{"compound": "transition state of the gas-phase reaction Hf(CH3O)(MeCp)2(CH3) + HOSiH2OSiH2OH → Hf(OSiH2OSiH2OH)(CH3O)(MeCp)2 + CH4", "system": "singlet path; second reactant: a molecular model of a pair of neighbouring silanols; surface modeled: silica", "method": "ωB97X-D3(BJ)", "r(Hf–C) for the bond being broken [Å]": 2.52, "Mayer bond order (MBO) of the Hf–C bond being broken": 0.74, "r(H–O) for the bond being broken [Å]": 1.06, "Mayer bond order (MBO) of the H–O bond being broken": 0.58, "Hf-O distance (forming bond) [Å]": 2.31, "Mayer bond index for the forming Hf-O bond": 0.38}
{"compound": "gas-phase reaction Hf(CH3)2Cp2 + Si(O)(OSiH3)2 → Hf(OSi(CH3)(OSiH3)2)(CH3)Cp2", "system": "second reactant: a molecular model of a silanone, which is an Si=O; surface modeled: silica", "method": "ωB97X-D3(BJ)", "length of the reacting Hf–C bond in the first reactant [Å]": 2.25, "Mayer bond order (MBO) of the reactive Hf–C bond in the first reactant": 1.07, "atomic charge of Hf in the first reactant from Hirshfeld population analysis [e]": 0.53}
{"compound": "gas-phase reaction Hf(CH3)2Cp2 + Si(OH)(NH2)3 → Hf(OSi(NH2)3)(CH3)2Cp + CpH", "system": "second reactant: a molecular model of a silanol on nitride; surface modeled: silicon nitride", "method": "ωB97X-D3(BJ)", "length of the reacting Hf–C bond in the first reactant [Å]": 2.50, "Mayer bond order (MBO) of the reactive Hf–C bond in the first reactant": 1.67, "atomic charge of Hf in the first reactant from Hirshfeld population analysis [e]": 0.53, "reacting H-O bond distance in reactant 2 [Å]": 0.96, "MBO(H–O) for the reacting bond in the second reactant": 0.94}
{"compound": "reactant complex of the gas-phase reaction Hf(MeCp)2(CH3)2 + HOSiH2OSiH2OH → Hf(OSiH2OSiH2OH)(MeCp)2(CH3) + CH4", "system": "singlet; second reactant: a molecular model of a pair of neighbouring silanols; surface modeled: silica", "method": "ωB97X-D3(BJ)", "length of the Hf–C bond that is cleaved in the reaction [Å]": 2.27, "Hf-C MBO (bond broken on reaction)": 1.03, "length of the H–O bond that is cleaved in the reaction [Å]": 0.96, "H-O MBO (bond broken on reaction)": 0.91, "r_Hf–O (bond formed during the reaction) [Å]": 4.56, "MBO(Hf–O) for the bond formed during the reaction": 0.00}
{"compound": "gaseous HfMe(NMe2)2⁺", "system": "singlet, cation of: bis(dimethylamido)(methyl)hafnium", "method": "ωB97X-D3(BJ)", "centre-to-ligand Hf–C distance [Å]": 2.188, "centre-to-ligand Hf–N distance [Å]": 1.968, "smallest C–Hf–N valence angle [°]": 109, "largest angle subtended at Hf by C and N [°]": 110, "angle subtended at Hf by two N atoms [°]": 112}
{"compound": "gaseous Hf(iPr)Cl3", "system": "name: trichloro(isopropyl)hafnium", "method": "ωB97X-D3(BJ)", "centre-to-ligand Hf–C distance [Å]": 2.169, "centre-to-ligand Hf–Cl distance [Å]": 2.334, "C-Hf-Cl bond angle [°]": 105, "narrowest Cl–Hf–Cl angle [°]": 113, "largest angle subtended at Hf by two Cl atoms [°]": 114}
{"compound": "reactant complex of the gas-phase reaction HfCpCl3 + cyclo[NHSiH2NHSiH2] → Hf(cyclo[NSiH2NHSiH2])Cl3 + CpH", "system": "singlet; second reactant: a molecular model of a silazane ring of two Si; surface modeled: silicon nitride", "method": "ωB97X-D3(BJ)", "length of the Hf–C bond that is cleaved in the reaction [Å]": 2.46, "Hf-C MBO (bond broken on reaction)": 1.87, "length of the H–N bond that is cleaved in the reaction [Å]": 1.01, "H-N MBO (bond broken on reaction)": 0.89, "r_Hf–N (bond formed during the reaction) [Å]": 2.34, "MBO(Hf–N) for the bond formed during the reaction": 0.41}
{"compound": "gaseous Hf(CH2tBu)(NMe2)3", "method": "PBE0-D3(BJ)", "Hf-L bond length (L bound through C) [Å]": 2.251, "Hf-L bond length (L bound through N) [Å]": 2.023, "IAO charge on the central Hf [e]": 1.35, "central-atom Hf charge from Bader charge analysis [e]": 2.38}
{"compound": "gaseous Hf(nBu)(NMe2)3", "method": "PBE0-D3(BJ)", "Hf-L bond length (L bound through C) [Å]": 2.247, "Hf-L bond length (L bound through N) [Å]": 2.024, "IAO charge on the central Hf [e]": 1.35, "central-atom Hf charge from Bader charge analysis [e]": 2.38}
{"compound": "gaseous Hf(CF3)Cl3⁻", "system": "doublet, anion of: trichloro(trifluoromethyl)hafnium", "method": "ωB97X-D3(BJ)", "internuclear separation R(Hf–C) [Å]": 2.341, "centre-to-ligand Hf–Cl distance [Å]": 2.406, "smallest C–Hf–Cl valence angle [°]": 92, "largest angle subtended at Hf by C and Cl [°]": 134, "narrowest Cl–Hf–Cl angle [°]": 104, "largest angle subtended at Hf by two Cl atoms [°]": 138}
{"compound": "gas-phase reaction Hf(CH3O)3Cp + cyclo[NHSiH2NHSiH2] → Hf(cyclo[NSiH2NHSiH2])(CH3O)3 + CpH", "system": "second reactant: a molecular model of a silazane ring of two Si; surface modeled: silicon nitride", "method": "ωB97X-D3(BJ)", "length of the reacting Hf–C bond in the first reactant [Å]": 2.51, "Mayer bond order (MBO) of the reactive Hf–C bond in the first reactant": 1.56, "atomic charge of Hf in the first reactant from Hirshfeld population analysis [e]": 0.73}
{"compound": "transition state of the gas-phase reaction Hf(CH3O)(MeCp)2(CH3) + cyclo[OSiH2OSiH2] → Hf(OSiH2OSiH2CH3)(CH3O)(MeCp)2", "system": "singlet path; second reactant: a molecular model of a siloxane ring of two Si; surface modeled: silica", "method": "ωB97X-D3(BJ)", "r(Hf–C) for the bond being broken [Å]": 2.34, "Mayer bond order (MBO) of the Hf–C bond being broken": 0.88, "r(Si–O) for the bond being broken [Å]": 1.70, "Mayer bond order (MBO) of the Si–O bond being broken": 0.88, "Hf-O distance (forming bond) [Å]": 2.46, "Mayer bond index for the forming Hf-O bond": 0.17}
{"compound": "transition state of the gas-phase reaction Hf(CH3)2Cp2 + cyclo[CH2SiH2CH2SiH2] → Hf(CH2SiH2CH2SiH2(cyclo[CHCHCHCHCH]))(CH3)2Cp", "system": "singlet path; second reactant: a molecular model of a carbosilane ring of two Si; surface modeled: a low-k organosilicate", "method": "ωB97X-D3(BJ)", "remark": "another of the model's groups binds in the highest saddle, which may lie too low", "r(Hf–C) for the bond being broken [Å]": 2.60, "Mayer bond order (MBO) of the Hf–C bond being broken": 0.66, "r(Si–C) for the bond being broken [Å]": 2.02, "Mayer bond order (MBO) of the Si–C bond being broken": 0.74, "Hf-C distance (forming bond) [Å]": 2.48, "Mayer bond index for the forming Hf-C bond": 0.48}
{"compound": "gas-phase reaction HfCpCl3 + Si(OH)(NH2)3 → Hf(OSi(NH2)3)Cl3 + CpH", "system": "second reactant: a molecular model of a silanol on nitride; surface modeled: silicon nitride", "method": "ωB97X-D3(BJ)", "length of the reacting Hf–C bond in the first reactant [Å]": 2.47, "Mayer bond order (MBO) of the reactive Hf–C bond in the first reactant": 1.82, "atomic charge of Hf in the first reactant from Hirshfeld population analysis [e]": 0.56, "reacting H-O bond distance in reactant 2 [Å]": 0.96, "MBO(H–O) for the reacting bond in the second reactant": 0.94}
{"compound": "the transition state of the gas-phase reaction Hf(CH3O)3Cp + Si(NH2)4 → Hf(NHSi(NH2)3)(CH3O)3 + CpH", "system": "singlet path; second reactant: a molecular model of an amino group; surface modeled: silicon nitride", "method": "ωB97X-D3(BJ)", "remark": "another of the model's groups binds in the highest saddle, which may lie too low", "r(Hf–C) for the bond being broken [Å]": 2.83, "Mayer bond order (MBO) of the Hf–C bond being broken": 0.41, "r(H–N) for the bond being broken [Å]": 1.44, "Mayer bond order (MBO) of the H–N bond being broken": 0.30, "Hf-N distance (forming bond) [Å]": 2.23, "Mayer bond index for the forming Hf-N bond": 0.62}
{"compound": "gaseous HfEtCl⁻", "system": "doublet, anion of: chloro(ethyl)hafnium", "method": "ωB97X-D3(BJ)", "centre-to-ligand Hf–C distance [Å]": 2.195, "internuclear separation R(Hf–Cl) [Å]": 2.432, "C-Hf-Cl bond angle [°]": 149}
{"compound": "transition state of the gas-phase reaction HfCp2Cl2 + Si(O)(OSiH3)2 → Hf(OSi(OSiH3)2(cyclo[CHCHCHCHCH]))CpCl2", "system": "singlet path; second reactant: a molecular model of a silanone, which is an Si=O; surface modeled: silica", "method": "ωB97X-D3(BJ)", "r(Hf–C) for the bond being broken [Å]": 2.32, "Mayer bond order (MBO) of the Hf–C bond being broken": 0.74, "Hf-O distance (forming bond) [Å]": 3.49, "Mayer bond index for the forming Hf-O bond": 0.11, "Si-C distance (forming bond) [Å]": 1.97, "Mayer bond index for the forming Si-C bond": 0.67}
{"compound": "the transition state of the gas-phase reaction HfCp2Cl2 + SiH3OH → Hf(OSiH3)CpCl2 + CpH", "system": "singlet path; second reactant: a molecular model of a lone silanol, in its smallest model; surface modeled: silica", "method": "ωB97X-D3(BJ)", "r(Hf–C) for the bond being broken [Å]": 2.57, "Mayer bond order (MBO) of the Hf–C bond being broken": 0.74, "r(H–O) for the bond being broken [Å]": 1.28, "Mayer bond order (MBO) of the H–O bond being broken": 0.32, "Hf-O distance (forming bond) [Å]": 2.09, "Mayer bond index for the forming Hf-O bond": 0.63}
{"compound": "product complex of the gas-phase reaction Hf(CH3)2Cp2 + SiF(OSiH3)3 → Hf(CH3)Cp2F + Si(CH3)(OSiH3)3", "system": "singlet; second reactant: a molecular model of a fluoride; surface modeled: silica", "method": "ωB97X-D3(BJ)", "length of the Hf–C bond that is cleaved in the reaction [Å]": 4.51, "Hf-C MBO (bond broken on reaction)": 0.00, "length of the Si–F bond that is cleaved in the reaction [Å]": 3.04, "Si-F MBO (bond broken on reaction)": 0.00, "r_Hf–F (bond formed during the reaction) [Å]": 1.96, "MBO(Hf–F) for the bond formed during the reaction": 0.80}
{"compound": "gas-phase reaction Hf(CH3O)(MeCp)2(CH3) + C6H5OH → Hf(OC6H5)(CH3O)(MeCp)(CH3) + MeCpH", "system": "second reactant: a molecular model of a phenolic hydroxyl; surface modeled: an oxidised carbon mask, or a resist; MeCpH: 1-methylcyclopentadiene", "method": "ωB97X-D3(BJ)", "length of the reacting Hf–C bond in the first reactant [Å]": 2.50, "Mayer bond order (MBO) of the reactive Hf–C bond in the first reactant": 1.63, "atomic charge of Hf in the first reactant from Hirshfeld population analysis [e]": 0.56, "reacting H-O bond distance in reactant 2 [Å]": 0.96, "MBO(H–O) for the reacting bond in the second reactant": 0.96}
{"compound": "gas-phase reaction Hf(CH3)2Cp2 + HOSiH2OSiH2OH → Hf(OSiH2OSiH2OH)(CH3)Cp2 + CH4", "system": "second reactant: a molecular model of a pair of neighbouring silanols; surface modeled: silica", "method": "ωB97X-D3(BJ)", "length of the reacting Hf–C bond in the first reactant [Å]": 2.25, "Mayer bond order (MBO) of the reactive Hf–C bond in the first reactant": 1.07, "atomic charge of Hf in the first reactant from Hirshfeld population analysis [e]": 0.53, "H-O distance (shorter reacting bond in the second reactant) [Å]": 0.96, "H-O Mayer bond order (shorter reacting bond in the second reactant)": 0.94, "H-O distance (longer reacting bond in the second reactant) [Å]": 0.97}